DFT results

Ba (space group Im-3m) was studied in LAK, where its electronic DOS in a window of about ±0.4 eV centered on the Fermi energy equals 1.468 states/eV per atom, its isotropically averaged Drude plasma energy equals 2.800 eV and its mean ρ0 × λ over crystal directions equals 27.02 10⁻¹⁶ Ω m².